Simulation summary

Calculations on a sheet of HfSn3Se6S2 (+0.75% biaxial strain in its plane) with GGA-PBE yield an EA of 5.69 eV.

Calculations on a freestanding sheet of Sb₂Te₃ (antimony tritelluride) (biaxial strain ε_∥ = +0.5%) with r²SCAN yield an EA of 4.12 eV.

Calculations on a freestanding sheet of BiSb₃Se₄Te₂ (biaxial strain ε_∥ = +0.8%) with HSE06@PBE yield an EA of 4.68 eV.

With HSE, we obtain for a freestanding sheet of ScAsSe₂Te (lattice fixed to that of ScSbSe₂Te) (remark: doubtful) an EA of 5.28 eV.

Calculations on a freestanding sheet of MgZnAsCl (biaxial strain ε_∥ = +1%) with PBEsol+D3(BJ) (remark: doubtful) yield an EA of 4.33 eV.

With DFT-LDA, we obtain for a freestanding sheet of BiSbSe₃ (uniaxial Δa/a_0 = -2%, with a the shortest lattice vector) (remark: doubtful) an EA of 5.16 eV.

With GGA-PBE, we obtain for a freestanding sheet of Bi₂Te₃ (bismuth(III) telluride) an EA of 4.49 eV.

With GGA-PBE, we obtain for a freestanding sheet of Bi₂S₃ (bismuth trisulfide) (uniaxial Δa/a_0 = +1.5%, with a the shortest lattice vector) an EA of 5.43 eV.